Simulation summary

DD-PBE0 + transition-state theory with r²SCAN prefactors predicts that H interstitial in amorphous In-Ga-Zn-O (In:Ga:Zn = 1:3:2) (168-atom supercell, sample 2) (remark: a learned potential made the glass; the activation energy is too high, to judge by measurements) has a log D (base 10, D in cm²/s) for the +1 charge state at 100 °C of -19.3, a log D (base 10, D in cm²/s) for the +1 charge state at 200 °C of -15.3, a log D (base 10, D in cm²/s) for the +1 charge state at 300 °C of -12.8 and a log D (base 10, D in cm²/s) for the +1 charge state at 400 °C of -11.0. HISS + transition-state theory with r²SCAN prefactors gives oxygen vacancy in amorphous mixed In–Zn oxide, metal ratio In:Zn = 1:3 (153-atom supercell, sample 1) (remark: a learned potential made the glass; not checked against measurements) a log₁₀(D / cm² s⁻¹) at 100 °C for E_F = E_CBM, including trapping at q = 0 of -18.0, a log₁₀(D / cm² s⁻¹) at 200 °C for E_F = E_CBM, including trapping at q = 0 of -14.1, a log₁₀(D / cm² s⁻¹) at 300 °C for E_F = E_CBM, including trapping at q = 0 of -11.5 and a log₁₀(D / cm² s⁻¹) at 400 °C for E_F = E_CBM, including trapping at q = 0 of -9.7. DD-PBE0 + transition-state theory with r²SCAN prefactors gives H_i in amorphous Ga2O3 (180-atom supercell, sample 6) (remark: a learned potential made the glass; the activation energy is too high, to judge by measurements) a log D (base 10, D in cm²/s) for the +1 charge state at 100 °C of -24.2, a log D (base 10, D in cm²/s) for the +1 charge state at 200 °C of -19.4, a log D (base 10, D in cm²/s) for the +1 charge state at 300 °C of -16.3 and a log D (base 10, D in cm²/s) for the +1 charge state at 400 °C of -14.2. HISS + transition-state theory with r²SCAN prefactors gives amorphous indium gallium oxide (In:Ga = 1:5 in atomic ratio) with interstitial hydrogen (180-atom supercell, sample 6) (remark: a learned potential made the glass; the activation energy is too high, to judge by measurements) a log₁₀(D / cm² s⁻¹) at 100 °C for E_F = E_CBM, including trapping at q = -1 of -22.0, a log₁₀(D / cm² s⁻¹) at 200 °C for E_F = E_CBM, including trapping at q = -1 of -17.5, a log₁₀(D / cm² s⁻¹) at 300 °C for E_F = E_CBM, including trapping at q = -1 of -14.6 and a log₁₀(D / cm² s⁻¹) at 400 °C for E_F = E_CBM, including trapping at q = -1 of -12.6. HISS + transition-state theory with r²SCAN prefactors predicts that an O vacancy in amorphous Ga-Zn oxide (Ga:Zn = 2:1) (168-atom sample no. 8) (remark: a learned potential made the glass; not checked against measurements; corrected for the glass's own relaxation) has a log D (base 10, D in cm²/s) for the +2 charge state at 100 °C of -24.8, a log D (base 10, D in cm²/s) for the +2 charge state at 200 °C of -19.9, a log D (base 10, D in cm²/s) for the +2 charge state at 300 °C of -16.8 and a log D (base 10, D in cm²/s) for the +2 charge state at 400 °C of -14.6. HSE06 + transition-state theory with r²SCAN prefactors predicts that oxygen vacancy in amorphous mixed In–Ga oxide, metal ratio In:Ga = 3:1 (average of all samples) (remark: a learned potential made the glass; not checked against measurements) has a log₁₀(D / cm² s⁻¹) at 100 °C for E_F = E_CBM, including trapping at q = 0 of -20.5, a log₁₀(D / cm² s⁻¹) at 200 °C for E_F = E_CBM, including trapping at q = 0 of -16.5, a log₁₀(D / cm² s⁻¹) at 300 °C for E_F = E_CBM, including trapping at q = 0 of -13.8 and a log₁₀(D / cm² s⁻¹) at 400 °C for E_F = E_CBM, including trapping at q = 0 of -12.0. HSE06 (relaxed in HSE06) + transition-state theory with r²SCAN prefactors gives an O vacancy in amorphous In-Ga oxide (In:Ga = 1:1) (180-atom sample no. 5) (remark: a learned potential made the glass; not checked against measurements) a log D (base 10, D in cm²/s) for the +2 charge state at 100 °C of -14.5, a log D (base 10, D in cm²/s) for the +2 charge state at 200 °C of -11.9, a log D (base 10, D in cm²/s) for the +2 charge state at 300 °C of -10.1 and a log D (base 10, D in cm²/s) for the +2 charge state at 400 °C of -8.9. HSE06 (relaxed in HSE06) + transition-state theory with r²SCAN prefactors predicts that H_i in amorphous InGaZnO4 (168-atom supercell, sample 7) (remark: a learned potential made the glass; the activation energy is too high, to judge by measurements) has a log D (base 10, D in cm²/s) for the +1 charge state at 100 °C of -17.3, a log D (base 10, D in cm²/s) for the +1 charge state at 200 °C of -13.8, a log D (base 10, D in cm²/s) for the +1 charge state at 300 °C of -11.6 and a log D (base 10, D in cm²/s) for the +1 charge state at 400 °C of -10.1. HISS + transition-state theory with r²SCAN prefactors gives amorphous indium gallium oxide (In:Ga = 2:1 in atomic ratio) with interstitial hydrogen (180-atom supercell, sample 6) (remark: a learned potential made the glass; the activation energy is too high, to judge by measurements) a log D (base 10, D in cm²/s) for the +1 charge state at 100 °C of -21.7, a log D (base 10, D in cm²/s) for the +1 charge state at 200 °C of -17.4, a log D (base 10, D in cm²/s) for the +1 charge state at 300 °C of -14.5 and a log D (base 10, D in cm²/s) for the +1 charge state at 400 °C of -12.5. HISS + transition-state theory with r²SCAN prefactors gives oxygen vacancy in amorphous mixed Ga–Zn oxide, metal ratio Ga:Zn = 5:1 (174-atom supercell, sample 3) (remark: a learned potential made the glass; not checked against measurements; the highest saddle's energy is only estimated; corrected for the glass's own relaxation) a log D (base 10, D in cm²/s) for the +2 charge state at 100 °C of -22.8, a log D (base 10, D in cm²/s) for the +2 charge state at 200 °C of -18.1, a log D (base 10, D in cm²/s) for the +2 charge state at 300 °C of -15.1 and a log D (base 10, D in cm²/s) for the +2 charge state at 400 °C of -12.9. r²SCAN + transition-state theory gives an O vacancy in amorphous In-Zn oxide (In:Zn = 2:1) (168-atom sample no. 5) (remark: a learned potential made the glass; not checked against measurements; corrected for the glass's own relaxation) a log D (base 10, D in cm²/s) for the +2 charge state at 100 °C of -13.4, a log D (base 10, D in cm²/s) for the +2 charge state at 200 °C of -10.7, a log D (base 10, D in cm²/s) for the +2 charge state at 300 °C of -9.0 and a log D (base 10, D in cm²/s) for the +2 charge state at 400 °C of -7.9. DD-PBE0 + transition-state theory with r²SCAN prefactors predicts that interstitial H in amorphous In-Ga-Zn oxide (In:Ga:Zn = 2:1:3) (mean over samples) (remark: a learned potential made the glass; the activation energy is too high, to judge by measurements) has a log₁₀(D / cm² s⁻¹) at 100 °C for E_F = E_CBM, including trapping at q = -1 of -19.5, a log₁₀(D / cm² s⁻¹) at 200 °C for E_F = E_CBM, including trapping at q = -1 of -15.6, a log₁₀(D / cm² s⁻¹) at 300 °C for E_F = E_CBM, including trapping at q = -1 of -13.1 and a log₁₀(D / cm² s⁻¹) at 400 °C for E_F = E_CBM, including trapping at q = -1 of -11.3. HSE06 + transition-state theory with r²SCAN prefactors predicts that vacant O site in amorphous In–Ga–Zn oxide (In:Ga:Zn = 2:1:1) (171-atom supercell, sample 1) (remark: a learned potential made the glass; not checked against measurements; corrected for the glass's own relaxation) has a log₁₀(D / cm² s⁻¹) at 100 °C for E_F = E_CBM, including trapping at q = 0 of -20.2, a log₁₀(D / cm² s⁻¹) at 200 °C for E_F = E_CBM, including trapping at q = 0 of -16.0, a log₁₀(D / cm² s⁻¹) at 300 °C for E_F = E_CBM, including trapping at q = 0 of -13.3 and a log₁₀(D / cm² s⁻¹) at 400 °C for E_F = E_CBM, including trapping at q = 0 of -11.4. HSE06 + transition-state theory with r²SCAN prefactors gives H interstitial in amorphous In-Ga-Zn-O (In:Ga:Zn = 1:1:2) (162-atom supercell, sample 2) (remark: a learned potential made the glass; the activation energy is too high, to judge by measurements) a log₁₀(D / cm² s⁻¹) at 100 °C for E_F = E_CBM, including trapping at q = -1 of -16.5, a log₁₀(D / cm² s⁻¹) at 200 °C for E_F = E_CBM, including trapping at q = -1 of -13.6, a log₁₀(D / cm² s⁻¹) at 300 °C for E_F = E_CBM, including trapping at q = -1 of -11.7 and a log₁₀(D / cm² s⁻¹) at 400 °C for E_F = E_CBM, including trapping at q = -1 of -10.4. DD-PBE0 + transition-state theory with r²SCAN prefactors gives vacant O site in amorphous In–Ga–Zn oxide (In:Ga:Zn = 1:3:6) (154-atom supercell, sample 5) (remark: a learned potential made the glass; not checked against measurements) a log₁₀(D / cm² s⁻¹) at 100 °C for E_F = E_CBM, including trapping at q = 0 of -36.4, a log₁₀(D / cm² s⁻¹) at 200 °C for E_F = E_CBM, including trapping at q = 0 of -29.0, a log₁₀(D / cm² s⁻¹) at 300 °C for E_F = E_CBM, including trapping at q = 0 of -24.1 and a log₁₀(D / cm² s⁻¹) at 400 °C for E_F = E_CBM, including trapping at q = 0 of -20.6. DD-PBE0 + transition-state theory with r²SCAN prefactors predicts that amorphous indium zinc oxide (In:Zn = 5:1 in atomic ratio) with interstitial hydrogen (174-atom supercell, sample 1) (remark: a learned potential made the glass; the activation energy is too high, to judge by measurements) has a log D (base 10, D in cm²/s) for the +1 charge state at 100 °C of -17.1, a log D (base 10, D in cm²/s) for the +1 charge state at 200 °C of -14.0, a log D (base 10, D in cm²/s) for the +1 charge state at 300 °C of -12.0 and a log D (base 10, D in cm²/s) for the +1 charge state at 400 °C of -10.6.